Ti4Ag5Au (Amm2); MACE-MPA-0 (machine-learned potential) (remark: doubtful: the cell and its end members may not have kept one structure); energy of mixing from Ti2Au3 and Ti2Ag3 in the I4/mmm structure: -7.141 meV/atom